Calculated properties

Pa3Mn2Al3 (C2/m) | r²SCAN | bulk elastic modulus 103 GPa
TiNbC2 (R-3m), dilute Mn solute | r²SCAN | manganese heat of solution 0.98 eV | E_sol(Mn) at the solubility limit 1.09 eV | Mn-induced volume change per dopant atom -3.9 Å^3
Al4SiO8 (C2/m), element: Si | GIPAW in r2SCAN-L, on the structure from r2SCAN | average ²⁹Si chemical shift -179 ppm | largest ²⁹Si shielding span 76 ppm
Li3Ir2Al4 (P-3m1) | r²SCAN | cell volume per atom 13.8 Å³/atom
Sc2Co3Si5 (C2/c) | r²SCAN (remark: the magnetic order is undecided) | maximum on-site magnetic moment 0.46 μB | saturation magnetization 0.04 T | abs(P(E_F)) 1 % | magnetic energy difference ΔE = E_other − E_FM (lowest-energy other order) -3 meV per magnetic atom
Sr16Ni15IrO48 (P-1) | r2SCAN+U (remark: the magnetic order is undecided) | total magnetic moment per atom 0.01 μB per atom
FeCo6Ge(10-10) surface (P-6m2) | RPBE | RPBE adsorption energy of H -0.44 eV | RPBE adsorption energy of S -2.00 eV | RPBE adsorption energy difference E_ads(H) − E_ads(S) 1.56 eV
Sc10Ge3Sb3(0001) surface (P-62m) | RPBE (remark: on the ScSb side of (0001), nearest to Sc) | RPBE activation energy for N2* dissociation 0.20 eV | RPBE energy barrier for dissociative chemisorption of N2(g) 0.03 eV | DFT-RPBE energy of side-by-side N2 dissociation products -4.23 eV
In5Pb (Cmmm) | r²SCAN | cell volume per atom 27.2 Å³/atom
trinickel silicide(114) surface (I4/mmm), NSP calculation | r²SCAN | surface energy 2.23 J m-2
V5Ge (Cmmm) | r²SCAN | cell volume per atom 13.3 Å³/atom
Y3InTe2 (Immm) | r2SCAN+rVV10 | ρ 6.02 g/cm^3 | formation energy ΔE_cp relative to the most competing phases 17 meV atom⁻¹ | cohesion energy 4.72 eV/atom | DOS(E_F) 0.22 per eV per atom